Crystal; System; Method; Remark; Fraction of the CBM state localized on layer 2 from the bottom [%]; Fraction of the CBM state localized on layer 3 from the bottom [%]
a stack of α-In2Se3-type In2S3 (fourfold side down), α-In2Se3-type In2S3 (fourfold side down) and α-In2Se3-type In2S3 (fourfold side up) (bottom to top) in AbBcA BcCaB CbAaC stacking; sites lettered from the bottom, anions in capitals; HSE06 on r2SCAN+rVV10 geometries; not checked against measurements; 3; 0.00